{"formula": "La9In3N2", "sg": "P-3m1", "case": "neutral C interstitial, 28-atom cell, from the pure elements", "xc": "r2SCAN+SOC", "remark": "doubtful: it includes the strain energy of another functional's geometry", "formation energy [eV]": -1.5}
{"formula": "NiPdPt₆", "sg": "P4/mmm, no. 123", "case": "neutral palladium antisite on the platinum site (next to 4 Pd and 8 Pt), supercell of 32 atoms", "xc": "DFT (r2SCAN)", "remark": "doubtful: the cells may be in different spin or electronic states, so their differences needn't come from the stated change", "density of states within about 0.4 eV of the Fermi level [states/eV per atom]": 1.117, "spin polarisation near the Fermi level [%]": -15.40, "net spin moment of the cell [μB]": 8.829, "largest spin moment on one atom [μB]": 1.161}
{"formula": "Bi2S2Te", "sg": "R3m", "xc": "rev-vdW-DF2", "calculated band gap [eV]": 0.6}
{"formula": "Ca₂Ga₂Sr(100) slab", "sg": "I4/mmm, no. 139", "case": "14.5 Å thick", "xc": "HSEsol", "calculated band gap [eV]": 0.0}
{"formula": "In₅Sn₃", "sg": "P4/mmm, no. 123", "case": "neutral vacancy on the indium sublattice (site 3 of 3), supercell of 32 atoms", "xc": "SOGGA11", "remark": "doubtful", "density of states within about 0.4 eV of the Fermi level [states/eV per atom]": 0.482}
{"formula": "MgO₄Sn₃", "case": "two-dimensional structure", "xc": "SCAN+rVV10", "ionization potential [eV]": 5.3}
{"formula": "F₆PdTl₂(10-10) slab", "sg": "P-3m1, no. 164", "case": "10.2 Å thick", "xc": "HISS", "calculated smallest direct gap [eV]": 4.257}
{"formula": "C₂CsPtRb(11-20) slab", "sg": "P3m1, no. 156", "case": "8.2 Å thick", "xc": "GW (G₀W₀@r2SCAN)", "calculated smallest direct gap [eV]": 1.819}
{"formula": "CuGeSr", "sg": "P6₃/mmc, no. 194", "xc": "DFT (r2SCAN)", "density of states within about 0.2 eV of the Fermi level [states/eV per atom]": 0.743}
{"formula": "Hg2Zn3SeTe4", "sg": "Cm", "case": "I substituting for Te (site 3 of 4), 1 in 12", "xc": "DFT (r2SCAN)", "lattice constant a [Å]": 7.702, "lattice constant b [Å]": 4.444, "lattice constant c [Å]": 18.23, "mean distance from the doped site to its 4 nearest neighbours [Å]": 3.060, "change in volume per atom [%]": 2.898}
{"formula": "Fr₂Te₃(110) slab", "sg": "Cmc2₁, no. 36", "case": "6.9 Å thick", "xc": "rMS-RPBEl", "ionization potential [eV]": 3.9}
{"formula": "Al₂InN₄Sc(11-20) slab", "sg": "P3m1, no. 156", "case": "6.6 Å thick", "xc": "DFT (LDA)", "remark": "doubtful: it includes the strain energy of another functional's geometry", "surface energy [J/m2]": 1.6}
{"formula": "t-HfO₂(101) slab", "case": "8.8 Å thick", "xc": "DFT (PBEsol)", "electron affinity [eV]": 2.6, "experiment": "HfO2 (phase not stated): electron affinity 2.7 eV"}
{"formula": "Nb₅Te₄(110) slab", "sg": "I4/m, no. 87", "case": "14.5 Å thick", "xc": "r2SCAN+SOC", "work function [eV]": 3.8}
{"formula": "Ta2WCo9", "sg": "P-3m1", "xc": "DFT (r2SCAN)", "remark": "doubtful: it includes the strain energy of another functional's geometry", "formation energy [eV/atom]": 0.0}
{"formula": "Ag₃CoCu₂(100) slab", "sg": "C2/m, no. 12", "case": "4.1 Å thick", "xc": "PBEsol+SOC", "surface energy [J/m2]": 1.4}
{"formula": "HfSnS4", "case": "sheet", "xc": "LAK", "electron affinity [eV]": 5.4}
{"formula": "Pb3SnO6", "sg": "R-3", "case": "In substituting for Pb (site 1 of 2), 8.33% In", "xc": "DFT (r2SCAN)", "lattice constant a [Å]": 5.912, "lattice constant c [Å]": 14.15, "mean distance from the doped site to its 6 nearest neighbours [Å]": 2.184, "change in volume per atom [%]": -0.920}
{"formula": "Ti3Se4", "sg": "P63/m", "case": "Ir substituting for Ti, 1 in 12", "xc": "GFN1-xTB (tight binding)", "density of states within about 0.4 eV of the Fermi level [states/eV per atom]": 2.617}
{"formula": "Mn₂NbZr(110) slab", "sg": "P4/mmm, no. 123", "case": "4.3 Å thick", "xc": "PBEsol+SOC", "calculated band gap [eV]": 0.0}
{"formula": "HfMo₄Ti₃V₆", "sg": "Cm, no. 8", "xc": "DFT (r2SCAN)", "density [g/cm³]": 7.936, "mean distance to the nearest neighbour [Å]": 2.582, "lattice constant a [Å]": 12.93, "lattice constant b [Å]": 4.387, "lattice constant c [Å]": 7.608, "β of the conventional cell [°]": 101.3}
{"formula": "HfNb2WN4", "sg": "P-6m2", "xc": "hybrid DFT (HSE06)", "density of states within about 0.2 eV of the Fermi level [states/eV per atom]": 0.304}
{"formula": "AgBi₄Pd₃Sr₂", "sg": "P-4m2, no. 115", "case": "neutral vacancy on the palladium sublattice (5-fold site), supercell of 30 atoms", "xc": "DFT (r2SCAN)", "density of states within about 0.4 eV of the Fermi level [states/eV per atom]": 0.450}
{"formula": "GaInN₃Sc", "sg": "C2/m, no. 12", "case": "cadmium-on-gallium substitution (site 1 of 2), 1 out of 4", "xc": "hybrid DFT (HSE06)", "calculated widest gap near the Fermi level [eV]": 2.084, "calculated gap between filled and empty levels [eV]": 0.000}